Simulation summary

According to PBEsol+D3, Freon 12 (CCl₂F₂) (Fdd2, #43) has an average electron effective mass of 4.03 m_0.